DFT results

DFT (PBEsol) gives tetragonal SrPd$_{2}$GeP (I4mm) a volume per atom of 18 A^3/atom.
hybrid DFT (HSE06) gives monoclinic Ba$_{6}$SSe$_{3}$Te$_{2}$ (C2/m) (ε$_{biax}$ = -1.6% in the (100) plane) a lattice constant a of 20.85 angstrom, a b of 4.678 angstrom, a c-axis lattice parameter of 9.391 angstrom, a crystallographic density D$_{x}$ of 5.018 g/cm³, a nearest-neighbor distance averaged over all atoms of 3.272 angstrom and a smallest first-neighbour distance of barium of 3.229 angstrom.
hybrid DFT (HSE06) gives tetragonal Mn$_{3}$Pt$_{4}$Cu (P4/mmm) (remark: not the ground state; doubtful: it relaxed to a cell whose proportions differ from the given one's by over 8%) a net magnetization of 1.8 μ_B/atom.
DFT (r2SCAN) predicts that hexagonal ordered Zr$_{0.75}$Hf$_{0.25}$Sb$_{0.5}$As$_{0.5}$ (P$\bar{6}$m2) has a crystallographic density D$_{x}$ of 7.900 g/cm³, a nearest-neighbor distance averaged over all atoms of 2.747 angstrom, a lattice constant a of 3.927 angstrom, a c-axis lattice parameter of 26.62 angstrom and a ⟨d⟩ from the Hf site to its 6 NNs of 2.796 angstrom.
hybrid DFT (HSE06) gives tetragonal CsLi$_{2}$Cl$_{3}$ (P$\bar{4}$m2) (cell parameters taken from CsLi$_{2}$Br$_{3}$) a K$_{0}$ of 9 GPa.
SOGGA11 predicts that monoclinic Mg$_{3}$Sn$_{3}$Se$_{2}$Te$_{4}$ (C2/m) (uniaxially strained by +3% along [001]) has a volume per atom of 27 A^3/atom.
DFT (r2SCAN) gives cubic LiAg$_{2}$ (Fd$\bar{3}$m) (remark: without LO-TO splitting) a highest optical phonon frequency at Γ of 253 cm⁻¹.
DFT-LDA predicts that full-Heusler ZrCo$_{2}$Ga (Fm$\bar{3}$m) ((001) biaxial strain, ε$_{∥}$ = +2%, ε$_{⊥}$ = 0) has an element-resolved orbital moment for the most magnetic element of 0.021 μB, a strain energy of 12.74 meV per atom and an average in-plane stress (σ$_{xx}$ + σ$_{yy}$)/2 (tensile > 0) of 7.856 GPa.
DFT (r2SCAN) gives TiNb2 (Cmcm) (+1% biaxial strain in the (100) plane) a density of electronic states g(E) within roughly 0.2 eV on either side of the Fermi level of 1.434 states/eV per atom, a strain energy of 1.872 meV per atom and an average in-plane stress (σ$_{xx}$ + σ$_{yy}$)/2 (tensile > 0) of 1.703 GPa.
HSE12 predicts that YRh2B2C (I4/mmm) (at 20 GPa) has a volume per atom of 11 A^3/atom.
PBEsol+D3(BJ) gives hexagonal Al$_{4}$SiC$_{4}$ (P6$_{3}$mc) (pressure: 4.5 GPa) an electron band mass of 0.32 m0.
DFT (PBEsol) predicts that rhombohedral KPrO$_{2}$ (R$\bar{3}$m) has a net magnetization of 0.5 μ_B/atom.